interstitial O near the monoclinic ZrO₂(001)/amorphous SiO₂ interface, 3.6 Å into the monoclinic ZrO2 from interface 1, bonded to 1 O + 3 Zr at charge +2, bonded to 3 Zr at charge -2
functional: HSE06
remark: one site in one model; a metastable level; the defect moves or rebonds away from this site; its depth differs with its charge; this method missed its lab check
transition level above valence band of monoclinic ZrO2 (+1/0): 1.05 eV
transition level below conduction band of monoclinic ZrO2 (+1/0): 4.16 eV
transition level above valence band of amorphous SiO2 (+1/0): 1.61 eV
transition level below conduction band of amorphous SiO2 (+1/0): 5.86 eV
transition level above valence band of monoclinic ZrO2 (0/-1): 2.73 eV
transition level below conduction band of monoclinic ZrO2 (0/-1): 2.48 eV